oxygen-vacancy–fluorine complex near the interface of an amorphous ZrO2 film on amorphous Al2O3, 5.2 Å into the amorphous Al2O3 from interface 1; HISS (remark: one site in one model; a nearby site is lower; a lower state of another sort isn't counted; involves a charge at which the stack's own anions bond to each other; the same calculation in HSE06 missed its lab check); transition level above valence band of amorphous ZrO2 (+3/+1): 1.32 eV